Simulation summary

BaF2 in Fm-3m, fluorite-type structure, in shear on (001) along [110], other stresses relaxed
functional: HSE06 on r2SCAN geometries
remark: the same calculation in r2SCAN missed its lab check; in r2SCAN an instability sets in before the peak
ideal shear strength (estimated at r2SCAN's peak strain): 5.03 GPa

AlMo3 in Pm-3n, Cr3Si-type, (001)[010] shear, other stress components relaxed
functional: DFT-r2SCAN
remark: this method missed its lab check
ideal shear strength (first peak of the true stress): 24.1 GPa
ratio of the ideal strength to the shear modulus: 0.216

germanium in Fd-3m, ordered alloy formed by replacing 1 out of every 16 Ge atoms with Zn, neutral Ge15Zn supercell, space group F-43m, (111)[11-2] shear, all other stress components relaxed
functional: DFT-r2SCAN
remark: not checked against measurements; earlier instabilities weren't tested
ideal shear strength (first peak of the true stress): 5.72 GPa
engineering shear strain at the peak stress: 35 %
change in the ideal shear strength from the pure host's: -7.7 %

Pd in Fm-3m, in shear on (111) along [-1-12], other stresses relaxed
functional: DFT-PBEsol
remark: the same calculation in r2SCAN missed its lab check; in r2SCAN an instability sets in before the peak
ideal shear strength (first peak of the true stress): 8.37 GPa

niobium nitride in Fm-3m, fully relaxed (001)[100] shear deformation
functional: DFT-PBEsol
remark: the same calculation in r2SCAN missed its lab check; in r2SCAN the structure is unstable, or nearly so, even before it's strained; earlier instabilities weren't tested
ideal shear strength (first peak of the true stress): 8.02 GPa

titanium aluminide in P4/mmm, L10 phase, relaxed shear along [100] on the (001) plane
functional: DFT-r2SCAN
remark: this method missed its lab check; run without spin, though a magnetic state lies lower at the highest stress; in r2SCAN an instability sets in before the peak
ideal shear strength (first peak of the true stress): 18.0 GPa
ratio of the ideal strength to the shear modulus: 0.145

ScN in Fm-3m, in shear on (001) along [110], other stresses relaxed
functional: DFT-PBEsol
remark: the same calculation in r2SCAN missed its lab check; in r2SCAN an instability sets in before the peak
ideal shear strength (first peak of the true stress): 28.9 GPa

zirconium trialuminide in I4/mmm, D0₂₃, sheared on (001) toward [010] under pure shear stress, all other stresses relaxed
functional: RPBE
remark: the same calculation in r2SCAN missed its lab check
ideal shear strength (first peak of the true stress): 12.4 GPa

AlAs in F-43m, under a constant hydrostatic pressure of 8 GPa, in shear on (111) along [11-2], other stresses relaxed, stress and strain counted from the hydrostatic state
functional: HSE06 on r2SCAN geometries
remark: not checked against measurements
ideal shear strength (estimated at r2SCAN's peak strain): 4.71 GPa

titanium dioxide in I41/amd, anatase, [010] shear on (001) under otherwise stress-free conditions
functional: DFT-PBEsol
remark: the same calculation in r2SCAN missed its lab check; in r2SCAN an instability sets in before the peak
ideal shear strength (first peak of the true stress): 6.68 GPa

CoSi2 in Fm-3m, fluorite-type structure, in shear on (110) along [1-10], other stresses relaxed
functional: DFT-PBEsol
remark: the same calculation in r2SCAN missed its lab check; in r2SCAN an instability sets in before the peak
ideal shear strength (first peak of the true stress): 28.5 GPa

FeAl in Pm-3m, in shear on (110) along [001], other stresses relaxed
functional: DFT-PBEsol
remark: the same calculation in r2SCAN missed its lab check; in r2SCAN an instability sets in before the peak
ideal shear strength (first peak of the true stress): 23.0 GPa

tin disulfide in P-3m1, 1T polytype, shear on the (0001) plane along [2-1-10], all other stress components relaxed
functional: rev-vdW-DF2
remark: the same calculation in r2SCAN+rVV10 missed its lab check; the indices depend on the axes' setting, which may be turned 180° about c from the usual one
ideal shear strength (first peak of the true stress): 0.52 GPa

Al3Ir in P63/mmc, Na3As-type, (11-20)[1-100] shear, other stress components relaxed
functional: DFT-PBEsol
remark: the same calculation in r2SCAN missed its lab check
ideal shear strength (first peak of the true stress): 6.36 GPa

InP in F-43m, ordered alloy with Be on 1 of 8 In sites, neutral In7BeP8 cell of symmetry F-43m, in shear on (111) along [11-2], other stresses relaxed
functional: DFT-PBEsol
remark: not checked against measurements; earlier instabilities weren't tested
ideal shear strength (first peak of the true stress): 4.17 GPa
engineering shear strain at the peak stress: 35 %
change in the ideal shear strength from the pure host's: 4.8 %

sodium chloride in Fm-3m, fully relaxed (110)[1-10] shear deformation
functional: HSE06 on r2SCAN geometries
remark: the same calculation in r2SCAN missed its lab check; in r2SCAN an instability sets in before the peak
ideal shear strength (estimated at r2SCAN's peak strain): 2.46 GPa

ruthenium monosilicide in Pm-3m, fully relaxed (123)[-1-11] shear deformation
functional: RPBE
remark: the same calculation in r2SCAN missed its lab check; in r2SCAN an instability sets in before the peak
ideal shear strength (first peak of the true stress): 16.5 GPa

zirconia in P21/c, baddeleyite form, lattice parameters a < b < c, monoclinic angle β = 99°, under (110)[00-1] shear stress only
functional: DFT-r2SCAN
remark: this method missed its lab check
ideal shear strength (first peak of the true stress): 7.20 GPa
ratio of the ideal strength to the shear modulus: 0.090

hafnium in P63/mmc, fully relaxed (0001)[2-1-10] shear deformation
functional: DFT-r2SCAN
remark: this method missed its lab check
ideal shear strength (first peak of the true stress): 6.85 GPa
ratio of the ideal strength to the shear modulus: 0.110

silicon carbide in F-43m, fully relaxed (001)[100] shear deformation
functional: DFT-r2SCAN
remark: this method missed its lab check; the crystal gives way abruptly
ideal shear strength (first peak of the true stress): 67.6 GPa

tungsten carbide in P-6m2, WC prototype, relaxed (0001)[1-100] shear at fixed hydrostatic pressure P = 4 GPa, stress and strain referenced to the unsheared crystal at P
functional: DFT-PBEsol
remark: not checked against measurements
ideal shear strength (first peak of the true stress): 38.3 GPa
engineering shear strain at the peak stress: 15.8 %

Ni in Fm-3m, in shear on (001) along [110], other stresses relaxed
functional: DFT-r2SCAN
remark: the same calculation in PBEsol missed its lab check; in PBEsol an instability sets in before the peak
ideal shear strength (first peak of the true stress): 19.2 GPa

zirconium disulfide in P-3m1, 1T polytype, shear on the (0001) plane along [2-1-10], all other stress components relaxed
functional: rev-vdW-DF2
remark: the same calculation in r2SCAN+rVV10 missed its lab check; the indices depend on the axes' setting, which may be turned 180° about c from the usual one
ideal shear strength (first peak of the true stress): 0.56 GPa